[r2SCAN+rVV10] CaLaCuSe2Te in No. 63, Cl dopant on a Te site (ClTe), 1 in every 6 substituted: ΔE_sub = -0.19 eV
[r2SCAN] L12 TiPt3 in No. 221, Mn dopant on a Pt site (MnPt), 1 in every 24 substituted: ΔE_sub = 0.31 eV
[PBEsol] L12 MnPt3 in Pm-3m, Si substituting for Mn, 1 in 8: ΔE_sub = -0.19 eV
[PET-OMat-S (machine-learned potential)] Yb3Si5 in No. 157, Ge dopant on a Si site (GeSi) (3-fold site), 1 in every 15 substituted: ΔE_sub = 0.17 eV
[HSE06] ZrIrSn in P-62c, Mn substituting for Ir (10-fold site), 1 in 12 (remark: doubtful: it includes the strain energy of another functional's geometry): ΔE_sub = 4.16 eV
[HSE06] CrMnAs in P4/nmm, Fe substituting for Mn, 1 in 8 (remark: doubtful): ΔE_sub = 0.76 eV
[r2SCAN] La4GaSn3 in No. 25, Pb dopant on a Ga site (PbGa), 1 in every 4 substituted: ΔE_sub = -0.25 eV
[PBEsol] In2Al2As3Sb in No. 156, Se dopant on a Sb site (SeSb), 1 in every 4 substituted (remark: doubtful): ΔE_sub = -0.43 eV
[MS-PBEl] C40 CrSi2 in No. 180, Pd dopant on a Si site (PdSi), 1 in every 18 substituted (remark: doubtful: it includes the strain energy of another functional's geometry): ΔE_sub = 1.26 eV
[LDA] WP2 in Cmc21, S substituting for P (4-fold site), 1 in 24 (remark: doubtful: it includes the strain energy of another functional's geometry): ΔE_sub = 0.02 eV
[PBEsol] MgAu14Cu in No. 123, Ag dopant on an Au site (AgAu) (site 4 of 5), 1 in every 28 substituted: ΔE_sub = 0.07 eV
[HSE06] hexagonal BiPO4 in P3121, Si substituting for P, 1 in 6 (remark: doubtful: it includes the strain energy of another functional's geometry): ΔE_sub = 2.02 eV